Relaxed structures from a DFT study of Re on Al's site in GaAlSb2 (P-4m2)

They can include metastable forms and reference structures, such as a clean host or a free molecule. Learned potentials proposed many of the starting structures, and made any amorphous part.

A periodic cell (Al11Ga12ReSb24, charge +4), relaxed in r2SCAN+rVV10 with forces of up to 0.16 eV/Å left:
48
Lattice="-4.3383 -8.6766 -6.1288 4.3383 -8.6766 6.1288 -8.6766 4.3383 6.1288" pbc="T T T"
Re -2.214 -6.44 -3.055
Al -6.576 -6.505 -3.004
Sb -2.191 -8.516 -1.566
Sb -2.163 -13.004 -1.51
Sb -6.521 -8.692 -1.502
Sb -2.111 -4.363 -1.535
Sb -6.521 -4.306 -1.516
Ga -8.7 -4.387 -0.053
Ga -4.376 -8.679 0.021
Ga -4.358 -4.368 -0.02
Sb -4.313 -10.854 1.504
Sb -0.008 -10.819 1.537
Sb -8.685 -6.506 1.529
Sb -4.335 -6.496 1.534
Sb -0.001 -6.493 1.548
Sb -4.368 -2.191 1.483
Sb 0.038 -15.207 1.62
Sb -8.83 -2.19 1.594
Sb -0.01 -2.149 1.568
Al -6.48 -10.831 3.025
Al -6.516 -6.52 3.037
Al -2.17 -10.825 3.057
Al -10.832 -6.496 3.066
Al -2.178 -6.525 3.058
Al -6.517 -2.204 3.062
Al -2.216 -2.178 3.054
Sb -6.519 -12.992 4.572
Sb -6.52 -8.676 4.593
Sb -2.178 -8.687 4.636
Sb 2.158 -8.673 4.636
Sb -6.49 -4.362 4.616
Sb -2.152 -4.341 4.614
Sb -6.479 -0.018 4.576
Ga -4.36 -8.658 6.094
Ga -0.005 -8.681 6.13
Ga -8.647 -8.631 6.12
Ga -4.311 -4.368 6.107
Ga 0.015 -4.35 6.116
Ga -8.631 -4.328 6.123
Ga -8.599 0.007 6.144
Ga -4.356 -0.021 6.136
Sb 0.011 -6.514 7.63
Sb -4.306 -6.53 7.66
Sb -4.328 -2.191 7.667
Al -6.483 -6.477 9.159
Al -2.142 -6.506 9.184
Al -6.483 -2.179 9.193
Ga -4.313 -4.375 12.217

A periodic cell (Al11Ga12ReSb24, charge +4, atomic moments summing to 1.7 μB), relaxed in r2SCAN+rVV10 with forces of up to 0.10 eV/Å left:
48
Lattice="-4.3383 -8.6766 -6.1288 4.3383 -8.6766 6.1288 -8.6766 4.3383 6.1288" pbc="T T T"
Re -2.169 -6.486 -3.051
Al -6.525 -6.503 -3.017
Sb -2.154 -13.006 -1.486
Sb -6.524 -8.701 -1.517
Sb -2.187 -8.624 -1.549
Sb -2.168 -4.356 -1.534
Sb -6.526 -4.319 -1.499
Ga -4.394 -8.658 0.012
Ga -8.709 -4.386 -0.029
Ga -4.374 -4.359 -0.002
Sb -4.327 -10.828 1.527
Sb -0.008 -10.802 1.544
Sb -8.687 -6.529 1.517
Sb -4.335 -6.501 1.546
Sb -8.747 -2.172 1.527
Sb -4.369 -2.188 1.506
Sb -0.026 -2.19 1.53
Sb 0.043 -15.194 1.575
Sb 0.004 -6.502 1.555
Al -6.509 -10.841 3.021
Al -10.847 -6.528 3.028
Al -6.521 -6.515 3.03
Al -2.201 -2.184 3.036
Al -2.173 -10.837 3.058
Al -2.166 -6.519 3.056
Al -6.522 -2.187 3.064
Sb -6.516 -13.003 4.593
Sb -6.511 -8.668 4.605
Sb -2.157 -8.677 4.648
Sb 2.173 -8.669 4.645
Sb -6.496 -4.349 4.612
Sb -2.159 -4.335 4.63
Sb -6.505 -0.011 4.587
Ga 0.014 -8.673 6.134
Ga -8.642 -8.634 6.129
Ga -4.351 -8.638 6.098
Ga -8.64 -4.314 6.117
Ga -4.323 -4.341 6.112
Ga 0.011 -4.342 6.114
Ga -8.627 -0.02 6.122
Ga -4.351 -0.017 6.105
Ga -8.649 4.295 6.107
Sb -4.314 -6.495 7.66
Sb 0.027 -6.504 7.656
Sb -4.351 -2.169 7.667
Al -6.483 -6.47 9.161
Al -2.141 -6.501 9.176
Al -6.496 -2.166 9.207

A periodic cell (Al11Ga12ReSb24, charge +2, atomic moments summing to 1.7 μB), relaxed in r2SCAN+rVV10:
48
Lattice="-4.3383 -8.6766 -6.1288 4.3383 -8.6766 6.1288 -8.6766 4.3383 6.1288" pbc="T T T"
Al -6.519 -6.505 -3.015
Re -2.169 -6.496 -3.001
Sb -2.187 -8.675 -1.556
Sb -2.158 -13.019 -1.501
Sb -6.521 -8.688 -1.531
Sb -6.53 -4.312 -1.515
Sb -2.176 -4.321 -1.547
Ga -4.337 -13.01 -0.006
Ga -4.389 -8.671 0.024
Ga -8.715 -4.388 -0.02
Ga -4.379 -4.355 0.011
Sb -4.321 -10.852 1.511
Sb -0.008 -10.824 1.529
Sb -8.667 -6.526 1.513
Sb -4.328 -6.51 1.528
Sb -0.01 -6.505 1.541
Sb -4.372 -2.173 1.509
Sb -0.036 -2.176 1.525
Sb 0.075 -15.183 1.582
Sb -8.778 -2.171 1.561
Al -6.501 -10.832 3.04
Al -10.846 -6.553 3.007
Al -2.174 -10.829 3.07
Al -6.506 -6.506 3.057
Al -2.177 -6.506 3.083
Al -6.522 -2.187 3.096
Al -2.207 -2.181 3.068
Sb -6.513 -13.001 4.575
Sb -6.499 -8.68 4.589
Sb -2.168 -8.683 4.619
Sb 2.163 -8.661 4.636
Sb -6.496 -4.357 4.605
Sb -2.162 -4.338 4.6
Sb -6.497 0.004 4.589
Ga -0.008 -8.678 6.141
Ga -8.639 -8.622 6.121
Ga -4.35 -8.629 6.11
Ga -8.648 -4.312 6.125
Ga -4.322 -4.333 6.119
Ga -8.639 -0.018 6.127
Ga -4.344 -0.026 6.128
Ga -8.651 4.297 6.11
Sb -4.303 -6.495 7.65
Sb 0.037 -6.502 7.636
Sb -4.338 -2.182 7.65
Al -6.484 -6.448 9.14
Al -2.131 -6.509 9.186
Al -6.498 -2.165 9.184

A periodic cell (Al11Ga12ReSb24), relaxed in r2SCAN+rVV10 with forces of up to 0.13 eV/Å left:
48
Lattice="-4.3383 -8.6766 -6.1288 4.3383 -8.6766 6.1288 -8.6766 4.3383 6.1288" pbc="T T T"
Al -6.495 -6.513 -3.048
Re -2.166 -6.519 -3.038
Sb -2.177 -8.66 -1.576
Sb -2.175 -4.389 -1.572
Sb -2.158 -13.027 -1.519
Sb -6.506 -8.689 -1.536
Sb -6.527 -4.336 -1.52
Ga -4.336 -8.691 -0.001
Ga -4.344 -4.359 -0.014
Ga -8.703 -4.35 0.001
Sb -4.331 -10.865 1.512
Sb -0.001 -10.862 1.511
Sb -8.682 -6.53 1.5
Sb -4.346 -6.52 1.516
Sb -0.004 -6.527 1.517
Sb -4.356 -2.188 1.509
Sb -0.019 -2.192 1.503
Sb 0.082 -15.204 1.581
Sb -8.756 -2.18 1.569
Al -6.507 -10.852 3.049
Al -10.855 -6.537 3.027
Al -2.165 -10.855 3.061
Al -6.518 -6.509 3.051
Al -2.174 -6.515 3.057
Al 2.164 -6.52 3.057
Al -6.521 -2.189 3.067
Al -2.183 -2.179 3.056
Sb -6.51 -13.026 4.577
Sb -6.504 -8.682 4.581
Sb -2.164 -8.688 4.595
Sb 2.182 -8.692 4.611
Sb -6.5 -4.354 4.601
Sb -2.159 -4.348 4.591
Sb -6.508 -0.014 4.587
Ga -8.651 -8.693 6.125
Ga -4.341 -8.695 6.115
Ga 0.005 -8.697 6.123
Ga -8.684 -4.354 6.106
Ga -4.326 -4.351 6.12
Ga 0.005 -4.356 6.124
Ga -8.68 -0.025 6.107
Ga -4.342 -0.024 6.112
Ga -8.656 4.317 6.128
Sb -4.321 -6.525 7.633
Sb 0.026 -6.529 7.64
Sb -4.342 -2.185 7.642
Al -6.494 -6.508 9.16
Al -2.151 -6.526 9.18

A periodic cell (Al11Ga12ReSb24, charge -2), relaxed in r2SCAN+rVV10 with forces of up to 0.13 eV/Å left:
48
Lattice="-4.3383 -8.6766 -6.1288 4.3383 -8.6766 6.1288 -8.6766 4.3383 6.1288" pbc="T T T"
Ga -4.319 -8.644 -6.04
Al -6.523 -6.532 -3.069
Al -2.16 -10.802 -3.035
Sb -2.18 -8.492 -1.649
Sb -2.218 -4.524 -1.629
Sb -2.146 -13.001 -1.491
Sb -6.481 -8.663 -1.479
Sb -6.458 -4.367 -1.527
Ga -4.335 -13.018 0.022
Ga -8.677 -8.681 0.013
Ga -4.25 -8.688 0.005
Ga -0.071 -8.678 -0.035
Ga -8.635 -4.372 -0.025
Ga -4.276 -4.295 0.015
Ga -0.086 -4.329 -0.041
Ga 0.016 -13.082 0.088
Sb -0.017 -10.847 1.518
Sb -8.664 -6.514 1.543
Sb -4.351 -6.491 1.52
Sb 0.014 -6.5 1.516
Sb -8.506 -2.184 1.459
Sb 0.019 -2.186 1.53
Sb -4.358 -10.868 1.555
Sb -4.29 -2.122 1.567
Sb 0.097 -15.206 1.719
Re -10.639 -2.159 2.903
Al -2.162 -6.482 3.035
Al -6.513 -10.863 3.102
Al -2.174 -10.876 3.076
Al 2.137 -10.9 3.097
Al -6.492 -6.501 3.091
Al 2.15 -6.515 3.103
Al -6.438 -2.142 3.107
Al -2.127 -2.137 3.1
Sb -6.516 -13.03 4.64
Sb -6.51 -8.68 4.629
Sb -2.143 -8.659 4.559
Sb 2.203 -8.703 4.64
Sb -6.514 -4.324 4.62
Sb -2.164 -4.333 4.615
Sb -6.526 0.023 4.636
Ga -4.297 -8.666 6.107
Ga 0.006 -8.675 6.135
Ga -4.346 -4.342 6.15
Sb -4.367 -6.517 7.665
Sb -0.028 -6.515 7.66
Sb -4.35 -2.174 7.681
Al -2.196 -6.506 9.209

A periodic cell (Al11Ga12ReSb24, charge -2, atomic moments summing to 1.3 μB), relaxed in r2SCAN+rVV10 with forces of up to 0.11 eV/Å left:
48
Lattice="-4.3383 -8.6766 -6.1288 4.3383 -8.6766 6.1288 -8.6766 4.3383 6.1288" pbc="T T T"
Al -6.498 -6.509 -3.081
Al -2.175 -10.765 -3.048
Sb -2.195 -12.976 -1.556
Sb -2.172 -4.482 -1.568
Sb -6.481 -8.655 -1.502
Sb -2.155 -8.543 -1.538
Sb -6.483 -4.354 -1.52
Ga -0.005 -17.324 0.004
Ga -0.03 -13.048 -0.013
Ga -8.678 -8.66 -0.006
Ga -4.284 -8.694 0.033
Ga -0.035 -8.701 0.023
Ga -8.65 -4.312 0.006
Ga -4.293 -4.318 0.007
Ga -0.049 -4.301 -0.005
Sb 0.005 -10.89 1.518
Sb -8.679 -6.496 1.528
Sb -4.351 -6.494 1.532
Sb 0.019 -6.492 1.507
Sb -4.326 -2.143 1.543
Sb 0.006 -2.133 1.521
Sb 0.03 -15.176 1.553
Sb -4.35 -10.877 1.552
Sb -8.713 -2.171 1.571
Al -2.155 -6.488 3.039
Re -10.857 -2.184 3.015
Al -6.519 -10.859 3.085
Al -2.155 -10.872 3.069
Al 2.163 -10.925 3.075
Al -6.51 -6.498 3.08
Al 2.152 -6.504 3.074
Al -6.512 -2.152 3.059
Al -2.153 -2.132 3.078
Sb -6.505 -13.031 4.611
Sb -6.517 -8.676 4.603
Sb -2.153 -8.664 4.563
Sb 2.181 -8.71 4.581
Sb -6.529 -4.322 4.613
Sb -2.178 -4.326 4.598
Sb -6.526 0.009 4.611
Ga -4.315 -8.728 6.113
Ga 0.009 -8.681 6.116
Ga -4.356 -4.345 6.134
Ga -0.008 -4.343 6.13
Sb -4.356 -6.536 7.631
Sb -0.013 -6.519 7.647
Sb -4.346 -2.164 7.653
Al -2.19 -6.512 9.186

A periodic cell (Al11Ga12ReSb24, charge -4), relaxed in r2SCAN+rVV10:
48
Lattice="-4.3383 -8.6766 -6.1288 4.3383 -8.6766 6.1288 -8.6766 4.3383 6.1288" pbc="T T T"
Al -6.503 -6.519 -3.105
Al -2.186 -10.752 -3.037
Sb -2.202 -4.589 -1.672
Sb -2.286 -12.977 -1.604
Sb -2.112 -8.527 -1.553
Sb -6.453 -8.649 -1.495
Sb -6.463 -4.388 -1.511
Ga -0.116 -4.281 -0.059
Ga 0.014 -17.274 0.046
Ga -0.115 -13.091 -0.033
Ga -8.673 -8.67 -0.012
Ga -4.226 -8.731 0.034
Ga -0.041 -8.741 0.047
Ga -8.633 -4.341 0.017
Ga -4.246 -4.301 -0.003
Sb 0.056 -6.476 1.44
Sb -0.009 -10.957 1.522
Sb -4.343 -6.497 1.51
Sb -4.304 -2.098 1.541
Sb 0.022 -2.122 1.497
Sb 0.061 -15.148 1.603
Sb -4.375 -10.924 1.585
Sb -8.676 -6.523 1.555
Sb -8.675 -2.194 1.566
Re -10.806 -2.267 2.945
Al -2.115 -6.477 2.982
Al 2.132 -10.968 3.089
Al -6.528 -10.897 3.115
Al -2.158 -10.917 3.069
Al -6.483 -6.544 3.093
Al 2.141 -6.513 3.06
Al -6.491 -2.159 3.056
Al -2.131 -2.111 3.066
Sb -2.113 -8.656 4.494
Sb -6.507 -13.072 4.632
Sb -6.532 -8.714 4.641
Sb 2.221 -8.714 4.579
Sb -6.55 -4.341 4.596
Sb -2.206 -4.327 4.575
Sb -6.541 -0.003 4.617
Ga -4.268 -8.772 6.086
Ga 0.027 -8.666 6.084
Ga -4.386 -4.377 6.124
Ga -0.057 -4.35 6.13
Sb -4.392 -6.57 7.623
Sb -0.041 -6.526 7.639
Sb -4.34 -2.191 7.649
Al -2.22 -6.535 9.179

A periodic cell (Al11Ga12ReSb24, charge -4, atomic moments summing to 1.2 μB), relaxed in r2SCAN+rVV10:
48
Lattice="-4.3383 -8.6766 -6.1288 4.3383 -8.6766 6.1288 -8.6766 4.3383 6.1288" pbc="T T T"
Al -6.518 -6.527 -3.101
Al -2.183 -10.762 -2.998
Sb -2.128 -8.488 -1.635
Sb -2.154 -4.509 -1.648
Sb -2.214 -12.994 -1.545
Sb -6.465 -8.645 -1.479
Sb -6.442 -4.38 -1.537
Ga -0.044 -13.102 0.016
Ga -4.211 -8.709 0.005
Ga -0.072 -8.72 -0.002
Ga -8.671 -8.647 0.012
Ga -8.607 -4.315 0.019
Ga -4.225 -4.297 -0.016
Ga -0.093 -4.253 -0.01
Sb 0.029 -6.48 1.449
Sb -0.023 -10.919 1.508
Sb -4.349 -6.489 1.504
Sb 0.025 -15.216 1.58
Sb -4.376 -10.896 1.563
Sb -8.684 -6.496 1.568
Sb -8.641 -2.18 1.577
Sb -4.305 -2.111 1.553
Sb 0.025 -2.104 1.552
Re -10.814 -2.162 2.915
Al -2.136 -6.483 2.998
Al -6.52 -10.879 3.124
Al -2.169 -10.901 3.06
Al 2.097 -10.923 3.101
Al -6.486 -6.511 3.093
Al 2.127 -6.495 3.061
Al -6.469 -2.129 3.076
Al -2.139 -2.105 3.087
Sb -2.144 -8.662 4.519
Sb 2.135 -8.694 4.55
Sb -6.509 -8.684 4.639
Sb -6.527 -4.316 4.612
Sb -2.18 -4.326 4.585
Sb -6.536 0.022 4.641
Sb -6.517 -13.042 4.667
Ga -4.28 -8.728 6.137
Ga -0.008 -8.665 6.11
Ga 4.279 -8.638 6.142
Ga -4.357 -4.356 6.142
Ga -0.027 -4.361 6.147
Sb -4.404 -6.531 7.665
Sb -0.065 -6.527 7.665
Sb -4.342 -2.168 7.67
Al -2.23 -6.501 9.215

A periodic cell (Al11Ga12ReSb24, charge -3, atomic moments summing to 0.7 μB), relaxed in r2SCAN+rVV10:
48
Lattice="-4.3383 -8.6766 -6.1288 4.3383 -8.6766 6.1288 -8.6766 4.3383 6.1288" pbc="T T T"
Ga -4.353 -8.651 -6.1
Al -6.564 -6.53 -3.075
Al -2.161 -10.761 -3.039
Sb -2.186 -4.584 -1.666
Sb -2.204 -12.984 -1.561
Sb -2.116 -8.469 -1.638
Sb -6.466 -8.667 -1.49
Sb -6.479 -4.378 -1.515
Ga -0.048 -13.064 0.003
Ga -4.213 -8.705 -0.009
Ga -0.064 -8.717 0.001
Ga -8.642 -4.339 0.019
Ga -4.25 -4.324 -0.02
Ga -0.103 -4.311 -0.044
Sb -4.366 -10.892 1.549
Sb -0.017 -10.906 1.518
Sb -8.663 -6.528 1.541
Sb -4.345 -6.505 1.512
Sb 0.032 -6.5 1.479
Sb 0.035 -2.15 1.513
Sb -4.282 -2.139 1.532
Sb -0.046 -15.183 1.575
Sb -8.621 -2.196 1.578
Re -10.842 -2.199 2.856
Al -2.142 -6.497 3.013
Al 2.132 -10.961 3.082
Al -6.519 -10.888 3.097
Al -2.177 -10.904 3.067
Al -6.484 -6.527 3.089
Al 2.143 -6.517 3.074
Al -6.442 -2.166 3.066
Al -2.12 -2.126 3.069
Sb -2.147 -8.676 4.54
Sb -6.512 -13.054 4.635
Sb -6.519 -8.706 4.626
Sb 2.183 -8.728 4.577
Sb -6.526 -4.341 4.611
Sb -2.177 -4.334 4.581
Sb -6.536 -0.012 4.621
Ga -4.297 -8.753 6.119
Ga 0.008 -8.683 6.109
Ga -4.353 -4.368 6.127
Ga -0.021 -4.352 6.13
Ga -4.338 -0.007 6.12
Sb -4.385 -6.551 7.634
Sb -0.063 -6.527 7.643
Sb -4.345 -2.19 7.657
Al -2.226 -6.532 9.199

A periodic cell (Al11Ga12ReSb24, charge -3, atomic moments summing to 1.9 μB), relaxed in r2SCAN+rVV10:
48
Lattice="-4.3383 -8.6766 -6.1288 4.3383 -8.6766 6.1288 -8.6766 4.3383 6.1288" pbc="T T T"
Al -6.448 -6.519 -3.095
Al -2.171 -10.797 -3.011
Sb -2.138 -8.588 -1.557
Sb -2.131 -4.417 -1.566
Sb -2.189 -13.007 -1.542
Sb -6.464 -8.654 -1.489
Sb -6.447 -4.366 -1.529
Ga -0.026 -17.318 0.009
Ga -0.02 -13.098 0.007
Ga -4.249 -8.705 0.03
Ga -0.035 -8.72 0.023
Ga -8.663 -8.649 0.008
Ga -8.616 -4.294 0.019
Ga -4.251 -4.309 0
Ga -0.033 -4.269 0.012
Sb 0.02 -10.915 1.518
Sb -8.681 -6.489 1.548
Sb -4.333 -6.493 1.524
Sb 0.03 -6.486 1.477
Sb 0.103 -15.212 1.572
Sb -4.343 -10.885 1.566
Sb -8.723 -2.173 1.595
Sb -4.322 -2.139 1.556
Sb 0.024 -2.117 1.551
Al -2.13 -6.488 3.03
Al -6.504 -10.868 3.112
Al -2.134 -10.881 3.066
Al 2.151 -10.89 3.101
Al -6.494 -6.509 3.082
Al 2.154 -6.5 3.062
Re -10.826 -2.166 3.07
Al -6.511 -2.148 3.063
Al -2.144 -2.129 3.088
Sb -2.136 -8.664 4.549
Sb -6.498 -13.04 4.641
Sb -6.496 -8.677 4.623
Sb 2.16 -8.684 4.568
Sb -6.517 -4.326 4.615
Sb -2.164 -4.33 4.604
Sb -6.513 0.012 4.621
Ga -4.284 -8.733 6.14
Ga 0.011 -8.679 6.12
Ga -4.346 -4.352 6.144
Ga 0.003 -4.359 6.149
Sb -4.36 -6.53 7.658
Sb 0.001 -6.53 7.669
Sb -4.324 -2.165 7.662
Al -2.182 -6.504 9.202

A periodic cell (Al11Ga12ReSb24, charge -1, atomic moments summing to 0.7 μB), relaxed in r2SCAN+rVV10 with forces of up to 0.11 eV/Å left:
48
Lattice="-4.3383 -8.6766 -6.1288 4.3383 -8.6766 6.1288 -8.6766 4.3383 6.1288" pbc="T T T"
Ga -4.33 -8.681 -6.103
Al -6.574 -6.515 -3.056
Sb -2.163 -8.581 -1.617
Sb -2.177 -4.468 -1.621
Sb -2.158 -13.018 -1.52
Sb -6.502 -8.685 -1.531
Sb -6.518 -4.344 -1.521
Ga 0.012 -13.05 0.022
Ga -4.301 -8.686 -0.023
Ga -0.032 -8.695 -0.033
Ga -4.306 -4.352 -0.034
Ga -0.039 -4.361 -0.046
Ga -8.68 -4.337 0.02
Sb -4.348 -10.86 1.512
Sb -0.014 -10.865 1.511
Sb -8.668 -6.53 1.514
Sb -4.347 -6.514 1.509
Sb 0.002 -6.523 1.507
Sb -4.296 -2.182 1.505
Sb 0.019 -2.196 1.497
Sb -0.022 -15.204 1.609
Sb -8.647 -2.189 1.599
Al -2.169 -6.514 3.042
Re -10.842 -2.184 2.967
Al -6.511 -10.858 3.065
Al -2.178 -10.866 3.058
Al 2.154 -10.879 3.056
Al -10.839 -6.504 3.053
Al -6.503 -6.518 3.068
Al 2.156 -6.522 3.066
Al -6.438 -2.184 3.064
Al -2.139 -2.168 3.053
Sb -6.511 -13.024 4.607
Sb -6.502 -8.691 4.607
Sb -2.164 -8.686 4.584
Sb 2.182 -8.701 4.609
Sb -6.502 -4.349 4.604
Sb -2.163 -4.346 4.584
Sb -6.511 -0.016 4.595
Ga -4.322 -8.722 6.139
Ga 0.004 -8.693 6.122
Ga -4.331 -4.355 6.124
Ga -0.001 -4.351 6.122
Ga -4.34 -0.019 6.116
Sb -4.356 -6.528 7.639
Sb -0.042 -6.523 7.639
Sb -4.346 -2.186 7.648
Al -2.199 -6.519 9.198

A periodic cell (Al11Ga12ReSb24, charge +1, atomic moments summing to 0.9 μB), relaxed in r2SCAN+rVV10 with forces of up to 0.12 eV/Å left:
48
Lattice="-4.3383 -8.6766 -6.1288 4.3383 -8.6766 6.1288 -8.6766 4.3383 6.1288" pbc="T T T"
Al -6.505 -6.499 -3.027
Re -2.148 -6.503 -3.013
Sb -2.181 -8.67 -1.565
Sb -2.173 -4.343 -1.563
Sb -2.145 -13.016 -1.506
Sb -6.509 -8.681 -1.536
Sb -6.527 -4.315 -1.52
Ga -4.328 -13.006 -0.007
Ga -4.359 -8.672 0.01
Ga -8.707 -4.359 -0.011
Ga -12.986 -4.347 0.004
Ga -4.357 -4.35 -0.01
Sb -4.328 -10.848 1.515
Sb -0.005 -10.827 1.52
Sb -8.672 -6.519 1.503
Sb -4.334 -6.503 1.521
Sb 0.003 -6.507 1.525
Sb -4.367 -2.176 1.506
Sb -0.03 -2.175 1.515
Sb 0.094 -15.176 1.596
Sb -8.759 -2.166 1.55
Al -10.847 -6.545 3.01
Al -6.503 -10.836 3.051
Al -2.169 -10.832 3.066
Al -6.509 -6.499 3.052
Al -2.167 -6.5 3.063
Al -6.52 -2.179 3.089
Al -2.197 -2.173 3.063
Sb -6.512 -13.009 4.58
Sb -6.496 -8.67 4.586
Sb -2.159 -8.672 4.601
Sb 2.183 -8.672 4.628
Sb -6.494 -4.349 4.604
Sb -2.156 -4.336 4.595
Sb -6.5 0.006 4.591
Ga -4.336 -8.654 6.112
Ga 0.003 -8.682 6.128
Ga -8.633 -8.647 6.133
Ga -8.666 -4.323 6.112
Ga -4.32 -4.335 6.12
Ga -8.661 -0.009 6.114
Ga -4.338 -0.016 6.118
Sb -4.305 -6.503 7.64
Sb 0.039 -6.506 7.632
Sb -4.333 -2.176 7.644
Al -6.485 -6.465 9.142
Al -2.134 -6.51 9.181
Al -6.497 -2.168 9.184

A periodic cell (Al11Ga12ReSb24, charge +1, atomic moments summing to 2.4 μB), relaxed in r2SCAN+rVV10:
48
Lattice="-4.3383 -8.6766 -6.1288 4.3383 -8.6766 6.1288 -8.6766 4.3383 6.1288" pbc="T T T"
Al -6.618 -6.501 -3.029
Sb -2.158 -8.622 -1.584
Sb -2.164 -4.376 -1.574
Sb -2.161 -13.013 -1.512
Sb -6.52 -8.685 -1.54
Sb -6.531 -4.314 -1.52
Ga -4.353 -8.661 -0.02
Ga -8.691 -4.352 0.016
Ga -4.35 -4.353 -0.021
Ga -12.999 -4.339 0.008
Sb -4.333 -10.837 1.497
Sb -0.021 -10.833 1.514
Sb -8.646 -6.524 1.516
Sb -4.331 -6.51 1.513
Sb -0.002 -6.51 1.527
Sb -4.284 -2.173 1.486
Sb 0.011 -2.172 1.505
Sb -0.066 -15.174 1.613
Sb -8.621 -2.17 1.606
Al -10.822 -6.524 3.018
Re -10.845 -2.158 2.999
Al -6.498 -10.835 3.051
Al -2.184 -10.833 3.06
Al -6.491 -6.515 3.072
Al -2.173 -6.509 3.065
Al -6.402 -2.183 3.078
Al -2.147 -2.175 3.056
Sb -6.505 -12.99 4.609
Sb -6.495 -8.688 4.613
Sb -2.17 -8.682 4.608
Sb 2.17 -8.668 4.623
Sb -6.479 -4.349 4.601
Sb -2.159 -4.338 4.588
Sb -6.483 -0.001 4.59
Ga -8.658 -8.656 6.135
Ga -4.336 -8.661 6.139
Ga -0.004 -8.672 6.129
Ga -8.654 -4.322 6.106
Ga -4.316 -4.34 6.123
Ga -0.003 -4.329 6.119
Ga -8.649 -0.02 6.107
Ga -4.334 -0.022 6.131
Sb -0.044 -6.497 7.632
Sb -4.328 -6.499 7.655
Sb -4.334 -2.183 7.653
Al -6.511 -6.478 9.151
Al -2.178 -6.496 9.21
Al -6.503 -2.165 9.181

A periodic cell (Al23Ga24ReSb48, charge +2, atomic moments summing to 1.6 μB), relaxed in r2SCAN+rVV10:
96
Lattice="8.6766 0 -12.2576 4.3383 13.0149 -6.1288 8.6766 4.3383 12.2576" pbc="T T T"
Sb 10.843 8.675 -13.784
Sb 10.824 13.004 -13.784
Sb 15.169 13.067 -13.799
Ga 8.696 4.381 -12.271
Ga 13.009 8.694 -12.273
Ga 12.958 13.042 -12.239
Sb 8.752 2.172 -10.699
Sb 8.669 6.527 -10.738
Sb 13.038 6.522 -10.735
Sb 8.675 10.85 -10.738
Sb 13.025 10.856 -10.738
Sb 17.359 15.197 -10.713
Al 6.509 2.165 -9.16
Re 10.854 2.155 -9.186
Al 10.851 6.519 -9.236
Al 10.835 10.845 -9.198
Al 15.188 10.849 -9.193
Al 15.189 15.178 -9.174
Sb 6.494 4.348 -7.663
Sb 10.851 4.262 -7.695
Sb 6.505 8.675 -7.652
Sb 15.19 8.681 -7.656
Sb 6.508 13.015 -7.672
Sb 10.853 8.659 -7.647
Sb 10.847 13.019 -7.642
Sb 15.181 13.009 -7.646
Ga 8.63 4.316 -6.121
Ga 13.059 4.325 -6.12
Ga 8.671 8.666 -6.137
Ga 13.026 8.677 -6.136
Ga 4.364 12.972 -6.141
Ga 8.655 12.981 -6.147
Ga 13.018 13.008 -6.122
Ga 17.348 13.012 -6.126
Sb 4.332 2.176 -4.616
Sb 8.683 2.175 -4.585
Sb 4.338 6.507 -4.612
Sb 8.691 6.494 -4.613
Sb 13.006 6.514 -4.613
Sb 4.322 10.834 -4.604
Sb 8.688 10.839 -4.605
Sb 13.024 10.839 -4.602
Sb 17.353 10.844 -4.611
Sb 12.989 15.184 -4.611
Sb 17.334 15.184 -4.608
Al 6.487 2.17 -3.062
Al 6.498 6.511 -3.071
Al 10.85 6.494 -3.06
Al 15.188 6.496 -3.072
Al 6.503 10.836 -3.099
Al 10.858 10.83 -3.067
Al 15.199 10.838 -3.06
Al 15.165 15.177 -3.063
Al 19.502 15.175 -3.07
Al 10.844 15.18 -3.034
Sb 2.164 4.337 -1.543
Sb 6.512 4.336 -1.513
Sb 10.847 4.336 -1.514
Sb 15.187 4.351 -1.503
Sb 6.514 8.687 -1.519
Sb 10.853 8.668 -1.526
Sb 15.186 8.66 -1.515
Sb 10.852 13.001 -1.527
Sb 15.177 13.01 -1.524
Ga 8.681 4.338 0.007
Ga 13.015 4.333 0.007
Ga 4.315 4.389 -0.024
Ga 8.688 8.675 -0.009
Ga 13.019 8.674 -0.002
Ga 8.712 13.039 0.011
Ga 13.023 13.012 0.006
Ga 17.353 13.03 -0.017
Sb 4.267 2.18 1.544
Sb 8.703 6.515 1.517
Sb 13.042 6.511 1.514
Sb 13.009 10.845 1.515
Sb 8.665 10.852 1.506
Sb 13.015 15.188 1.519
Al 6.536 6.518 3.057
Al 10.87 6.509 3.066
Al 10.843 10.857 3.05
Al 15.176 10.852 3.056
Al 10.869 15.186 3.079
Al 15.185 15.167 3.054
Sb 6.519 4.35 4.596
Sb 10.839 4.337 4.594
Sb 10.839 8.686 4.59
Sb 10.834 13.015 4.608
Ga 8.688 4.339 6.135
Ga 12.99 4.338 6.133
Ga 8.681 8.678 6.12
Ga 12.997 8.679 6.123
Ga 13.01 13.002 6.115
Sb 8.672 6.516 7.645
Al 10.841 6.506 9.176
Al 10.845 10.857 9.178
